First-principles data

* ordered In0.6Al0.4P0.6As0.4 in #160, (11-20) surface, 4.1 Å slab: PET-MAD-S 1.6 (machine-learned potential) surface formation energy 0.57 J/m2